First-principles data

An Ir atom (bonded to 5 C, and to 3 Ir of the surface) of intact adsorbed (1,3-cyclohexadiene)(methylcyclopentadienyl)iridium on bare Ir(111) (coverage 0.98 per nm²) was studied in PBEsol ΔSCF on r2SCAN+rVV10 geometries (remark: not checked against measurements; partly dissociated, with a bond stretched by over 18%; less sure for a transition metal in a compound), where its core-level Ir 4f7/2 binding-energy shift (relative to Ir bonded to 9 C in gaseous Ir(MeCp)(chd), after adding the adsorbate-free surface's work function) equals -0.14 eV.